First-principles data

Calculations on an O atom (neighbours Zn at 1.97 Å (which has 4 O), In at 2.14 Å (5 O), Zn at 2.20 Å (4 O), In at 2.29 Å (6 O)) in amorphous In-Ga-Zn oxide (In:Ga:Zn = 2:1:3) (defect-free, quenched sample 4) with LAK ΔSCF on r²SCAN geometries (remark: not checked against measurements; a learned potential made the glass) yield a core-level O 1s binding-energy shift (relative to its element's mean in the defect-free film) of -0.48 eV. With r²SCAN ΔSCF on r²SCAN+rVV10 geometries, we obtain for a surface Zr atom (bonded to 6 O, and to Cl of the adsorbate; 1.5 Å below the adsorbate-free surface's top heavy atom; one of 2 alike) beside intact adsorbed MoOCl4 on hydroxylated monoclinic ZrO2(-111), with 4.5 bridging OH per nm² (coverage 0.75 per nm²) (remark: its lab check passed, but had no case like this; its calibration, in a metal, may not carry over; a bond of the surface opens; less sure for a transition metal in a compound) a core-level Zr 3d5/2 binding energy (from the vacuum level of the adsorbate-free surface, calibrated to one measured line) of 186.18 eV. Calculations on the band of the skeletal bend at CH bonded to two C (the higher in wavenumber of 2 such; one mode per cell) at the reacting site after the step Si-H* + CoCp2 → Si-C5H5* + CoH(C5H5) on Si(100)-(2×1) with the dangling bond of each dimer atom saturated by H (cell area 1.2 nm²) with r²SCAN+rVV10 (remark: the product may have lower forms) yield a harmonic wavenumber of 832 cm-1. Calculations on gaseous VO(OEt)3 (name: triethoxooxovanadium) with r²SCAN-D4//ωB97X-D3(BJ) (remark: not checked against measurements) yield a vertical ionization energy of 9.02 eV, an adiabatic ionization energy of 8.93 eV, a vertical electron affinity of 0.09 eV, an adiabatic electron affinity of 1.01 eV and an anion vertical detachment energy of 1.86 eV. Calculations on the ligand transfer F* + AlCl(CH3)2 → CH3* + AlFCl(CH3), which hands CH3 to a top In atom (originally bonded to 3 O and 3 F; already with 2 CH3 in place of as many F; already 2.7 Å from its original site) on fluorinated bixbyite In2O3(111), with 3.4 F per nm² (1.78 nm² cell) with r²SCAN+rVV10 (remark: other bonds change too) yield a zero-point correction to the reaction energy (from the separated reactants to the separated products) of 0.02 eV. Calculations on the surface reaction Si₃H₈* → SiH₃SiH₂SiH₂* + H* over CoSi(100) (Co/Si termination) at an acac coverage of 2.6 per nm² (1.56 nm² cell, acac: acetylacetonate) with RPBE//rev-vdW-DF2 (remark: the top lies below the separated reactants or products) yield a reverse activation barrier from the separately adsorbed products of -0.41 eV and an energy of the transition state relative to the gas-phase reactant of -0.26 eV. With PBEsol ΔSCF on r²SCAN+rVV10 geometries, we obtain for a C atom (bonded to 3 H and Zn) of intact adsorbed ZnMe2 on uncovered (110) face of molybdenum (surface coverage 0.89 nm⁻²) (remark: not checked against measurements; at best metastable, as a reacted form is lower) a core-level C 1s binding-energy shift (relative to C bonded to 3 H and Zn in gaseous ZnMe2, after adding the adsorbate-free surface's work function) of -1.58 eV. With optB88-vdW//rev-vdW-DF2, we obtain for the bond scission of adsorbed CC(O)CCHO that gives CC(O)CCO* and H* on iridium (100) (remark: the same calculation in rev-vdW-DF2 missed its lab check) an activation barrier from the adsorbed reactant of 1.15 eV.